Computed values

CeB2 [P6/mmm] by DFT-PBE -> formation energy -0.49 eV per atom
GaTeCl [Pnnm] by DFT (r2SCAN) -> formation energy -0.86 eV per atom
GaP (Ga knock-on, strain +0.2%) by PBEsol Born-Oppenheimer dynamics -> displacement threshold 8.64 eV
pyrite iron disulfide [Pa-3], (110) face, spin-unpolarized by r2SCAN+rVV10 -> surface energy 1.91 J/m²
Rb3RaH5 [P-3m1] by DFT (r2SCAN) -> net magnetic moment 0.00 μB per atom
CaLa2Pt2 [Cmmm] by r2SCAN+rVV10 -> formation energy -0.96 eV per atom
PbAsO3Br [R-3] by a calculation of effective masses (r2SCAN on HSE06+D3's structure, without spin-orbit coupling) -> hole mass in the lightest direction 1.28 mₑ, hole mass in the heaviest direction 1.57 mₑ, holes' distance to the next band at their edge 0.58 eV, electrons' least distance to the next band, among the states near their edge 1.23 eV, holes' least distance to the next band, among the states near their edge 0.26 eV
TaPt5Si [P4/mmm], (001) face by RPBE (remark: on (001), nearest to Pt) -> barrier to splitting gaseous H2 in RPBE 0.88 eV, transition-state energy for splitting H2 in RPBE 0.88 eV, energy of H2's fragments side by side in RPBE 0.20 eV
HgNbO3 [P-1] by r2SCAN+rVV10 -> density 7.63 g/cm³, energy above competing phases 35 meV/atom, cohesive energy 5.37 eV/atom
BaScSn [I4/mmm] by r2SCAN+rVV10 -> density 4.91 g/cm³, energy above competing phases 50 meV/atom, cohesive energy 4.00 eV/atom, states at Fermi level 0.10 per eV per atom
tetracalcium trialuminate [I-43m] by DFT (r2SCAN) -> density 2.59 g/cm³, energy above competing phases 38 meV/atom, cohesive energy 6.19 eV/atom [experiment: density = 2.5 g/cm³ (sodalite type, single crystal, directly measured density)]
CsAc2Ag5Sn [P-6m2] by DFT (r2SCAN) -> density 7.41 g/cm³, energy above competing phases 32 meV/atom, cohesive energy 3.12 eV/atom, states at Fermi level 0.34 per eV per atom
Sr2AlVO6 [Fm-3m] by r2SCAN+rVV10 -> volume 10.8 Å³ per atom
Ag2HfBr6 [R-3] by r2SCAN+D4 -> volume 28.9 Å³ per atom
F–Si(O)–Si–SH dimers by r2SCAN ΔSCF with a full core hole -> Si 2p shift of the right atom 0.46 eV
3R-AgScO2 by DD-r2SCANH with spin-orbit coupling -> excess of the least direct gap over the band gap by DD-r2SCANH 0.64 eV